First-principles data

YIr3B2 in P6/mmm (relaxed using the r2SCAN functional) was studied in LAK + Boltzmann transport with a constant mean free path (remark: the same calculation in r2SCAN missed its lab check; so anisotropic that a polycrystal's value can lie far from the mean), where its ordinary weak-field Hall coefficient at 295 K (negative if electron-like) (field along a) equals 2.03 ×10⁻¹⁰ m³/C, its ordinary weak-field Hall coefficient at 295 K (negative if electron-like) (field along c) equals -3.58 ×10⁻¹⁰ m³/C and its ordinary weak-field Hall coefficient at 295 K (negative if electron-like) (averaged over directions) equals 0.157 ×10⁻¹⁰ m³/C.
CoSi2 in Fm-3m (fluorite-type structure, under a constant hydrostatic pressure of 4 GPa, in shear on (001) along [110], other stresses relaxed, stress and strain counted from the hydrostatic state) was studied in DFT (r2SCAN) (remark: the structure may change to another form before the highest stress; past the first instability in r2SCAN), where its stiffness of the softest long-wavelength acoustic wave (at 14.9% shear strain) equals -12.8 GPa, its stiffness of the softest long-wavelength acoustic wave (at 17.5% shear strain) equals -4.4 GPa and its stiffness of the softest long-wavelength acoustic wave (at 35% shear strain) equals -49.7 GPa.
Within DFT (PBEsol), C at the Σ7 (111) twist grain boundary in fcc Cu (one solute atom per 1.16 nm²) (remark: the same calculation in r2SCAN missed its lab check) is found to have a segregation energy from an interstitial site in bulk Cu (negative if bound) (most stable site) of -0.58 eV.
Within ωB97X-D3(BJ), the gas-phase reaction MoOF4 + SiH3NHSiH3 → Mo(N(SiH3)2)(OH)F4 (second reactant: a molecular model of an imide bridge; surface modeled: silicon nitride) is found to have a reaction entropy at 298 K and 1 bar of -173.1 J/(mol K) and a zero-point contribution to the reaction enthalpy of 3.8 kJ/mol.
The etch step *Hf + *OH + HF(g) + H2O(g) → *Hf-F + H2O(g) + H2O(g) (HF turning OH into H2O, with H2O as the proton's relay) on OH-terminated a-HfO2, 6.7 OH/nm² (surface unit cell of 1.19 nm²) was studied in transition-state theory on r²SCAN+rVV10 (remark: not checked against measurements; one patch of a glass that a learned potential made; the barrier may be largely the molecule's release from another site; the products lie above the transition state), where its log10 of the rate constant of crossing the barrier in s⁻¹ (from the adsorbed state, 25 °C) equals 7.3, its log10 of the rate constant of crossing the barrier in s⁻¹ (from the adsorbed state, 250 °C) equals 9.6 and its log10 of the rate constant of crossing the barrier in s⁻¹ (from the adsorbed state, 600 °C) equals 10.8.
the reaction CH3C(CH2)NH2* → CH2C(CH2)NH2* + H* on Mo/N-terminated β-Mo2N(001) was studied in optB88-vdW//rev-vdW-DF2 (remark: the same calculation in rev-vdW-DF2 missed its lab check), where its activation barrier from the adsorbed reactant equals 0.51 eV and its energy of the transition state relative to the gas-phase reactant equals -1.64 eV.
Within r²SCAN+rVV10//rev-vdW-DF2, N2H4* + Cl* → NH2NH* + HCl* on Mo(111) (remark: the same calculation in rev-vdW-DF2 missed its lab check; freeing the products takes more than this barrier; a reactant or product has no intact minimum) is found to have an activation barrier from the separately adsorbed reactants of 1.46 eV.
A surface O atom (bonded to H and Si, and to Hf of the adsorbate; level with the adsorbate-free surface's top heavy atom) beside the adsorbed product of the step O-Hf(NEtMe)3* + Me2NNH2 → O-Hf(NEtMe)2(NHNMe2)* + HNEtMe (earlier: Hf(NEtMe)4 binds at O-H and loses NEtMe as HNEtMe) on α-cristobalite SiO2(101) with 4.9 single silanols per nm² (coverage 0.61 per nm²) was studied in r²SCAN ΔSCF on r²SCAN+rVV10 geometries (remark: its lab check passed, but had no case like this; the product may have lower forms), where its core-level O 1s binding energy (from the vacuum level of the adsorbate-free surface, calibrated to one measured line) equals 538.83 eV, its core-level O 1s binding-energy shift (relative to the substrate's own line) equals 0.86 eV, its initial-state part of the O 1s shift (relative to the substrate's own line) equals 0.81 eV and its final-state (screening) part of the O 1s shift (relative to the substrate's own line) equals 0.05 eV.
Within transition-state theory on r²SCAN+rVV10, the reaction [C2H2N3]* + HfCp(NMe2)3 → NMe2* + [C2H2N3]Hf(C5H5)(NMe2)2 (HfCp(NMe2)3 = (cyclopentadienyl)tris(dimethylamido)hafnium) at a full inhibitor layer of 1,2,4-triazole (bound by triazole + NH2* → C2H2N3* + NH3; 3.4 per nm²), less one molecule per cell, on amorphous Si3N4 with 4.3 NH2 and 4.3 NH per nm² (1.16 nm² cell, gas at 10 Pa) (remark: not checked against measurements; a lower path may exist; its edge-sharing tetrahedra may be unusually reactive; one patch of a glass that a learned potential made; the slab has a lower form; with estimated vibrations) is found to have a log10 of the net rate per site in s⁻¹, ignoring competing reactions (150 °C) of -20.3, a log10 of the net rate per site in s⁻¹, ignoring competing reactions (250 °C) of -17.5 and a log10 of the net rate per site in s⁻¹, ignoring competing reactions (350 °C) of -15.6.
An O atom (bonded to 2 In and 2 Zn; 3.94 Å from the defect) at interstitial H (charge +1; as a hydroxyl; nearest metals Zn at 2.4 Å, Zn at 2.5 Å, In at 2.6 Å, In at 2.7 Å and In at 2.9 Å) in amorphous In-Zn-O with In:Zn = 2:1 was studied in DFT (r2SCAN) (remark: not checked against measurements; a learned potential made the glass; without the cell's charged background, about 0.2 eV higher per unit of positive charge; with the core hole its sign may differ), where its initial-state O 1s binding-energy shift (relative to its element's mean in the defect-free film) equals 0.20 eV and its initial-state O 1s binding-energy shift (relative to the same atom without the defect) equals 0.00 eV.
Within r²SCAN+rVV10, the reaction Si-O + H2O → Si-OH + H-O of one molecule with one Si-O bond in vitreous Al2SiO5 (at one 1.66 Å bond picked as typical, with the attacked Si bonded to 4 O, and the leaving O to 1 Si and 2 Al at angles of 106° and 116° to the bond, with the molecule beside it, before it reacts) (remark: a learned potential made the glass; other bonds change too) is found to have a distance from the attacked Si to the leaving O of 1.68 Å, a distance from the attacked Si to the molecule's O of 3.54 Å, a distance from the molecule's O to the transferred H of 0.99 Å and a distance from the leaving O to the transferred H of 2.94 Å.
Within detailed balance with unit sticking on optB88-vdW//rev-vdW-DF2, cod adsorbed on Pt(111) (cod: 1,5-cyclooctadiene) (remark: the same calculation in rev-vdW-DF2 missed its lab check on binding energies) is found to have a log10 of the desorption rate constant in s⁻¹ (200 °C) of -3.2, a log10 of the desorption rate constant in s⁻¹ (300 °C) of 0.8 and a log10 of the desorption rate constant in s⁻¹ (400 °C) of 3.5.
the aqueous-phase reaction in which the HO2⁻ anion oxidizes the Si-H bond of a Si(SiH3)(OH)2-H cluster used to model silicon (explicit solvation by 3 extra waters, 1 molar etchant, oxidation in more than one elementary step) was studied in DLPNO-CCSD(T)/CBS//B3LYP-D4 plus ωB97M-V/SMD solvation (remark: this method missed its lab check), where its Gibbs energy of the reactant complex relative to the separated reactants (25 °C) equals -15.5 kJ/mol, its Gibbs energy of the first transition state relative to the separated reactants (Si-O forms, 25 °C) equals 19.0 kJ/mol, its Gibbs energy of the intermediate relative to the separated reactants (adduct, 25 °C) equals -2.8 kJ/mol, its Gibbs energy of the second transition state relative to the separated reactants (H-O forms, Si-H breaks, O-O breaks and H transfer, 25 °C) equals 34.8 kJ/mol and its Gibbs energy of the product complex relative to the separated reactants (25 °C) equals -470.2 kJ/mol.
Within r²SCAN+rVV10, the etch step (*Si)GeCl3 + HCl(g) → *SiH + GeCl4(g) (HCl breaking the last Ge-Si back bond) on Si(111), with one H on each top Si atom (1.15 nm² cell) (remark: its k-points omit Γ, so the gap may be too wide) is found to have a lowest unoccupied level of the slab (after the step, with any gaseous product gone, relative to vacuum) of -3.62 eV.
A free-standing 4.97 nm thick (0001) film of Os in P63/mmc (thickness of 23 atomic planes) was studied in PBEsol on rescaled r²SCAN geometries, where its density of states at the Fermi level equals 0.675 states/(eV atom).
Within DFT (r2SCAN), W on Hf's site in HfZrO4 in Pc (net spin 3 μB at charge -1 and 2 μB at charge -2) (remark: one charge is never the lowest (negative U); the host also self-traps holes; such values missed their lab check) is found to have an emission width at 0 K (hole capture at charge -2) of 0.49 eV.